Calculated properties

An O atom (bonded to 3 Ga; to 2 Ga and 1 Zn without the defect; 3.19 Å from the defect) at an O vacancy holding two H (charge +2; as one H on metal and a hydroxyl; the missing O was bonded to 1 In and 2 Ga; nearest metals Ga at 1.9 Å, In at 1.9 Å, Ga at 3.1 Å, Ga at 3.2 Å and Ga at 3.6 Å) in amorphous indium gallium zinc oxide with an atomic ratio of In:Ga:Zn = 2:3:1 was studied in r²SCAN (remark: not checked against measurements; a learned potential made the glass; includes a lasting rearrangement of the glass; without the cell's charged background, about 0.2 eV higher per unit of positive charge; with the core hole its sign may differ), where its initial-state O 1s binding-energy shift (relative to its element's mean in the defect-free film) equals -0.14 eV and its initial-state O 1s binding-energy shift (relative to the same atom without the defect) equals 0.42 eV. Within r²SCAN+rVV10, a surface Ru atom (bonded to H and 9 Ru, and to Si of the adsorbate; 1.2 Å below the adsorbate-free surface's top heavy atom) beside intact adsorbed SiH2 on Ru(0001) with one hcp-bound O atom per four top-layer Ru atoms (2×2 periodicity) (0.99 nm⁻² coverage) (remark: a bond of the surface opens) is found to have a bond length Ru-H of 1.71 Å, a shortest bond length Ru-Ru of 2.60 Å, a longest bond length Ru-Ru of 2.72 Å and a bond length Ru-Si (to the adsorbate) of 2.51 Å. Within optB88-vdW//rev-vdW-DF2, the reaction Al(iPr-amd)(CH3)* → Al(iPr-amd)* + CH3* on Al/Cu-terminated θ-CuAl2(101) (iPr-amd: N,N'-diisopropylacetamidinate) (remark: this method puts whole depositions too far uphill) is found to have a reaction energy (each species adsorbed separately) of 0.40 eV. An O atom (bonded to 1 In, 1 Ga and 1 Zn; 2.65 Å from the defect) at an O vacancy (charge 0; the missing O was bonded to 2 In, 1 Ga and 1 Zn; nearest metals Zn at 1.7 Å, Ga at 2.0 Å, In at 2.4 Å, In at 2.6 Å and Ga at 3.2 Å) in amorphous indium gallium zinc oxide with an atomic ratio of In:Ga:Zn = 4:1:1 was studied in HSE06 on r²SCAN geometries (remark: such values missed their lab check; a learned potential made the glass), where its quadrupole coupling C_Q of ¹⁷O equals 5.93 MHz.